{"compound": "Si(110) surface with all other sites capped by H", "system": "band of the antisymmetric Ge-H stretch of GeH3 bonded to Si (one mode per cell) at the reacting site after the step GeH4(g) → GeH3* + H* (at two bonded surface atoms (bare Si and bare Si)), 1.3 nm² surface cell", "method": "PBEsol", "remark": "the product may have lower forms", "d_avg of the bonds involved in the stretching mode [angstrom]": 1.539}
{"compound": "SiO2(101) (α-cristobalite, 4.9 single silanols/nm²)", "system": "band of the Hf-O stretch of OH bonded to Hf (the lower in wavenumber of 2 such; one mode per cell) at the reacting site after the step Hf-O-H* + SiCl4 → Hf-O-SiCl3* + HCl (earlier: HfCl4 binds at O-H and loses Cl as HCl, then H2O replaces the grafted group's Cl with OH, releasing HCl (three times)), 1.6 nm² surface cell", "method": "rev-vdW-DF2", "remark": "the product may have lower forms", "d_avg of the bonds involved in the stretching mode [angstrom]": 2.022}
{"compound": "amorphous Si3N4 with 4.3 F and 4.3 NH per nm²", "system": "band of the Si-F stretch of F bonded to Si (mixed with the Si-N stretch of NH bonded to two Si; motion of the slab's own bonds; the higher in wavenumber of 2 such; 2 modes per cell), 1.2 nm² surface cell", "method": "PBEsol", "remark": "one small patch, and a learned potential made the glass", "d_avg of the bonds involved in the stretching mode [angstrom]": 1.597}